Computed values

Calculations on aqueous-phase [VOF(OH)(H2O)3] (distorted octahedral, doublet) with B3LYP-D4/C-PCM with no outer waters yield an internuclear distance between the most positively charged H and the O bonded to it of 0.972 Å, a zero point energy E_ZP of 241.1 kJ/mol and a co-ordination number of the vanadium centre of 6.
Calculations on the gas-phase protolysis WBr5 + CH3CH(CH3)OH → W(CH3CH(CH3)O)Br4 + HBr with transition-state theory with Eckart tunneling on PBE0-D3(BJ)//ωB97X-D3(BJ) (remark: the same calculation in ωB97M-V missed its lab check on rates; overstated, as the saddle lies below the reactants; strong spin-orbit coupling is left out) yield a log₁₀[k_∞(100 °C)/(cm³ molec⁻¹ s⁻¹)] of -14.1, a log₁₀[k_∞(200 °C)/(cm³ molec⁻¹ s⁻¹)] of -14.5, a log₁₀[k_∞(300 °C)/(cm³ molec⁻¹ s⁻¹)] of -14.8 and a log₁₀[k_∞(400 °C)/(cm³ molec⁻¹ s⁻¹)] of -14.9.
Calculations on a surface Ga atom (bonded to 5 O; 4.4 Å below the adsorbate-free surface's top heavy atom) beside intact adsorbed Pt(MeCp)Me3 on amorphous InGaZnO4 with a surface OH density of 6.9 nm⁻² (coverage 0.86 per nm²) with r2SCAN+rVV10 (remark: one small patch, and a learned potential made the glass; the surface is metastable, as it has a lower form; partly dissociated, with a bond stretched by over 18%; a bond of the surface opens) yield a Ga-O bond length (min) of 1.86 Å and a length of the longest gallium–oxygen bond of 2.02 Å.
With rev-vdW-DF2, we obtain for RhH(CO)4 adsorbed on O-precovered Rh(111) with 7.9 O atoms per nm² (1.01 nm² cell) (remark: this method missed its lab check on clean surfaces; a ligand is bound by another atom than usual; the layer rearranges into a higher form than its reference, and a lower one may exist; an adsorbed state may be short-lived; it may split as it lands; the search may have missed a lower arrangement of the layer) an adsorption energy ΔE_ads (exothermic negative) of -1.71 eV.
With r2SCAN+rVV10, we obtain for Be-doped AlN in the planar-constrained layered hexagonal phase (18.8% cation substitution, compensating vacancies at 6.25% of N sites) (stress-free, one quasi-random Al39Be9N45 cell) (remark: not checked against measurements) a relative energy (wurtzite phase = 0) of 174.3 meV per formula unit.
Calculations on an isolated Co adatom on Ru(0001) with 25% Au in the top layer with r2SCAN+rVV10 (remark: not checked against measurements; the slab's magnetism may be an artefact; the added element's arrangement is assumed) yield a ΔE_hop, easy direction of 0.547 eV.
Calculations on Ga impurity at the bcc Mo Σ7 (321)[-111] symmetric tilt GB (substituting for Mo 1.8 Å from the boundary plane, one solute atom per 0.93 nm²) with r²SCAN (remark: this method missed its lab check) yield a segregation energy relative to a substitutional site in bulk Mo (negative = favorable segregation) of -0.62 eV.
Calculations on EtSH adsorbed on bare diamond(100), with symmetric dimers (2×1) (coverage 0.99 per nm², intact) with r2SCAN+rVV10 (remark: a lower magnetic state wasn't used; at best metastable, as a reacted form is lower in r2SCAN+rVV10) yield a surface distortion energy of 0.15 eV, an energy cost of distorting the adsorbate from its free geometry to its adsorbed geometry of 0.07 eV, an interaction energy between the deformed adsorbate and the deformed surface of -0.79 eV and an E_c^nl contribution to E_ads of -0.32 eV.
With DD-r2SCAN, we obtain for N on O's site next to Sr on Hf's site in HfZrO4 in Pc (an ordered alloy, in its lowest form at each charge) (remark: the supercell may bias an open shell's anisotropy; not checked against measurements) a lowest principal value of the defect elastic dipole, q = +2, Fermi energy at the valence-band maximum (expansion positive) of 15.4 eV, an intermediate principal component of the defect elastic dipole in charge state +2, Fermi energy at the valence-band maximum, positive for a defect that expands the host of 22.6 eV and a highest principal component of the elastic dipole tensor, P_max (charge state +2, Fermi level at the valence band maximum, positive for expansion of the host) of 34.1 eV.
Calculations on gaseous WF(OH) (name: fluoro(hydroxo)tungsten) with binary-encounter-Bethe (BEB) theory on G0W0 levels//ωB97X-D3(BJ) (remark: not checked against measurements; a ground state's spin is unsure) yield an electron-impact total ionization cross section (TICS) at 50 eV of 8.71 Å², an electron-impact total ionization cross section (TICS) at 70 eV of 9.16 Å², an electron-impact total ionization cross section (TICS) at 100 eV of 9.00 Å², an electron-impact total ionization cross section (TICS) at 200 eV of 7.37 Å², an electron-impact total ionization cross section (TICS) at 500 eV of 4.49 Å² and an electron-impact total ionization cross section (TICS) at 1000 eV of 2.77 Å².
With r²SCAN, we obtain for Y on Ga's site at the threading screw (c-type) dislocation in GaN in P63mc (Burgers vector [0001], line along [0001], lowest core structure found, one defect per 10.4 Å of line) a distance between yttrium and its closest atom in the bulk, charge 0 of 2.18 Å, a Lowdin charge of Y, bulk defect in charge state 0 of 1.07 e and a defect-induced volume change upon relaxation in the bulk, charge 0 of 11.4 Å^3.
With B3LYP-D4/C-PCM, we obtain for the first transition state in the aqueous cleavage of the Si-N bond of Si(OSiH3)3-NHSiH3 (a cluster model of silicon oxynitride) by H2PO4⁻ (3 further explicit waters, etchant at 1 mol/L, associative path; at this point: Si-O forms) an internuclear distance of the scissile Si–N bond to the leaving group of 1.719 Å, a magnitude of the imaginary frequency ν‡ of 85 cm⁻¹, an internuclear distance of the nascent Si–O bond of 2.265 Å and a ∠(forming bond, bond to LG) of 81 degrees.